| crystal | case | theory | remark | energy of the transition state less that on the clean surface, both relative to the gas [eV] |
|---|---|---|---|---|
| the reaction N2H4* → NH2NH* + H* on Ir(111) precovered with 1.9 (MeCp) per nm² | 1.61 nm² cell | optB88-vdW//rev-vdW-DF2 | the same calculation in rev-vdW-DF2 missed its lab check on clean surfaces' barriers; the clean surface's cell may differ in width | 0.47 |
| *BH3 → *BH2 + *H on (CH3)3CN*-precovered Mo(110), 2.9 (CH3)3CN* nm⁻² | 1.75 nm² cell | optB88-vdW//rev-vdW-DF2 | the same calculation in rev-vdW-DF2 missed its lab check on clean surfaces' barriers; the barrier may be too high, as the path starts above the reactants' lowest state; the clean surface's cell may differ in width | 0.10 |
| *Rh(CH2CHCH2)3 → *Rh(CH2CHCH2)2(CH2CHCH) + *H on CH2CHCH2*-precovered Rh(111), 3.2 CH2CHCH2* nm⁻² | 1.57 nm² cell | RPBE//rev-vdW-DF2 | it binds differently on the clean surface | 2.16 |
| reaction Ru(EtCp)(dmpd)* → Ru(dmpd)* + (EtCp)* on Ru(0001) precovered with 1.3 (EtCp) per nm² | 1.59 nm² cell, dmpd: 2,4-dimethylpentadienyl | RPBE//rev-vdW-DF2 | DFT didn't follow the whole path; the saddle is mainly another motion than the bond's breaking; the clean surface's value is doubtful | 0.74 |
| reaction Cu(hfac)2* → Cu(CF3C(O)CC(CF3)O)(hfac)* + H* on Al-terminated θ-CuAl2(001) precovered with 21.9 Cu per nm² | 1.83 nm² cell, hfac: hexafluoroacetylacetonate | rev-vdW-DF2 | this method missed its lab check on clean surfaces' barriers; the surface itself rearranges; counts from the reactant's rearranged layer; the layer is metastable; it binds differently on the clean surface | 2.18 |
| reaction Ni(iPr-amd)2* → Ni(CH3CH(CH2)NC(CH3)NCH(CH3)CH3)(iPr-amd)* + H* on Al/Ni-terminated NiAl(110) precovered with 2.4 CH3 per nm² | 1.64 nm² cell, iPr-amd: N,N'-diisopropylacetamidinate | rev-vdW-DF2 | this method missed its lab check on clean surfaces' barriers; the clean surface was searched harder than the layer; it binds differently on the clean surface | 0.77 |
| reaction MoH2Cp2* → MoH2(cyclo[CCHCHCHCH])(Cp)* + H* on Si-terminated tetragonal MoSi2(112) precovered with 15.7 Si per nm² | 1.65 nm² cell | r2SCAN+rVV10//rev-vdW-DF2 | the same calculation in rev-vdW-DF2 missed its lab check on clean surfaces' barriers; the barrier may be far too high, as the path may not begin at the reactant's lowest pose; the surface itself rearranges; the layer rearranges into a lower form than its reference; the search may have missed a lower arrangement of the layer; the layer is metastable; the clean surface's value is doubtful; it binds differently on the clean surface | 0.42 |